When a (001) slab of monoclinic zinc tantalate (ZnTa2O6) [C2] (17.5 Å thin film) is calculated with PBEsol, the mean distance to the nearest neighbour is 1.872 Å, the distance between the film's outermost nuclei is 17.33 Å and the shortest distance between two atoms is 1.788 Å.
When monoclinic ZrHfBr8 [P2] is calculated with PBE+D3(BJ) (remark: doubtful), the mean electron mass is 5.11 m_e.
We ran HSE06@PBE on thortveitite-type cadmium diarsenate and found that its calculated widest gap near the Fermi level is 3.216 eV and its calculated gap between filled and empty levels is 3.216 eV.
We ran r2SCAN on the Si_N defect (site 2 of 3) in trigonal Al5GaN6 [P31m] (substitution level 1/18) and found that its substitution energy is 8.40 eV.
When tetragonal TiHfPbSrO6 [I-4] is calculated with PBEsol, the highest zone-centre vibration of the computed cell is 811.8 cm⁻¹.
We ran PBE on a (110)-oriented monoclinic Sn2GeSi surface [C2/m] (film thickness: 6.1 Å, termination: H) and found that its electron affinity is 3.58 eV.
When orthorhombic Ca3SrSi8 [C222] is calculated with SCAN (remark: doubtful), the density of states within about 0.4 eV of the Fermi level is 0.254 states/eV per atom.
When the (110) surface of thortveitite-type Mg2As2O7 [C2/m] (15.3 Å film) is calculated with revTPSS (remark: doubtful: the cells may differ in a second way, such as a distortion that only some of them made, so their differences needn't come from the stated change), the ionization energy is 7.66 eV.
We ran optB88-vdW on the V_Ge^0 defect (4-fold site) in tetragonal Be2CaGe2 [P4/nmm] (supercell size: 30 atoms) and found that its density of states within about 0.4 eV of the Fermi level is 0.163 states/eV per atom.
When an atomically thin sheet of rhombohedral tungsten(IV) sulfide (2L) is calculated with PBE0@PBE, the calculated smallest direct gap is 3.026 eV. As measured, bulk WS2 (3R, R3m) has a smallest direct gap of 2.06 eV (77 K, A exciton transition energy, exciton binding not added).
When the (001) surface of epsilon-Ti2N [P42/mnm] (4.5 Å film) is calculated with LDA, the density of states within about 0.2 eV of the Fermi level is 1.060 states/eV per atom.
We ran LDA on a (100)-oriented orthorhombic NiZrSi2 surface [Pmn21] (3.9 Å thin film) (remark: doubtful: it includes the strain energy of another functional's geometry) and found that its surface energy is 1.94 J/m2.
We ran PBE0@PBE on a (100) slab of tetragonal gallium(III) phosphate (GaPO4) [I-4] (4.9 Å thin film) and found that its ionization energy is 9.96 eV.
We ran MACE-MPA-0 (machine-learned potential) on Mg2TiGeO6 [R3] and found that its energy of formation is -2.67 eV/atom.
We ran PBEsol on orthorhombic SnZrS4 [Imma] (remark: doubtful: the gap is so narrow that the bands may be inverted) and found that its mean electron mass is 0.48 m_e.
When cubic Na4BrCl3 [Pm-3m] is calculated with PBE, the mean electronic relative permittivity is 2.569, the long-wavelength refractive index (mean over directions) is 1.603 and the birefringence (extraordinary less ordinary index) is 0.000.
When rhombohedral GeTiO3 [R-3] is calculated with HSE06, the calculated band gap is 1.94 eV.
When trigonal PtKS6I [P312] is calculated with RPBE (remark: doubtful: the average over energy may be far from the value at the Fermi level itself, and can even change the other way), the density of states within about 0.2 eV of the Fermi level is 1.333 states/eV per atom.
When monoclinic Si6Ge2CSn3 [Cm] is calculated with SevenNet-0 (machine-learned potential) (remark: doubtful: it relaxed to a cell whose proportions differ from the given one's by over 8%), the bulk modulus is 55 GPa.
When the As_Se defect in trigonal Sn2ZrS5Se [P3m1] (substitution level 1/4) is calculated with optB88-vdW (remark: doubtful: the moment doesn't fit the electron count, so bands are partly filled on this k-mesh), the net spin moment of the cell is 0.778 μB and the largest spin moment on one atom is 0.171 μB.
When a (10-10)-oriented R8 elemental silicon surface (film thickness: 3.4 Å, termination: H) is calculated with PW91, the electron affinity is 2.79 eV.
When a (11-20) slab of hexagonal titanium(III) phosphide (TiP) [P63/mmc] (5.2 Å thin film) is calculated with LDA, the work function is 4.61 eV.
When the (110) surface of KH [Fm-3m] (7.9 Å film) is calculated with PBEsol, the surface energy is 0.33 J/m2.
We ran Stillinger-Weber (force field) on Cd2Zn3S3Se2 [R3m] and found that its bulk modulus is 73 GPa.
When a neutral W vacancy in 2H-WSe2 [P63/mmc] (24-atom cell, W-rich) is calculated with SevenNet-0+D3(BJ) (machine-learned potential), the defect formation energy is 2.87 eV.
We ran PET-MAD-S 1.6 (machine-learned potential) on rhombohedral HgK4P2 [R-3m] and found that its energy of formation is -0.50 eV/atom.
We ran PBEsol on trigonal W2CO [P3m1] and found that its density of states within about 0.2 eV of the Fermi level is 0.357 states/eV per atom and its mean Fermi velocity is 2.950 10⁵ m/s.
When monoclinic SrCsI2Cl [Pm] is calculated with PET-OMat-S+D3(BJ) (machine-learned potential) (remark: doubtful: the cell and its end members may not have kept one structure), the energy of mixing from CsSrCl3 and CsSrI3 in the P1 structure is -3.691 meV/atom.
When the V_Ti^0 defect (site 1 of 2) in rhombohedral BST 50/50 (BaSrTi2O6) [R3m] (supercell size: 40 atoms) is calculated with r2SCAN (remark: doubtful: the moment doesn't fit the electron count, so bands are partly filled on this k-mesh), the net spin moment of the cell is 3.584 μB and the largest spin moment on one atom is 0.390 μB.
When a (10-10)-oriented trigonal B6N3AsP2 surface [P31m] (4.3 Å thin film) is calculated with LDA, the mean distance to the nearest neighbour is 1.586 Å, the distance between the film's outermost nuclei is 3.467 Å and the shortest distance between two atoms is 1.411 Å.
We ran PBEsol on the Te_S defect in orthorhombic Cd3SeS2 [Imm2] (substitution level 1/10) (remark: doubtful: it relaxed to a cell whose proportions differ from the given one's by over 8%) and found that its substitution energy is 0.68 eV.
We ran vdW-DF2 on a (10-10) slab of hexagonal lutetium monosulfide (LuS) [P63/mmc] (12.5 Å thin film) and found that its work function is 3.41 eV.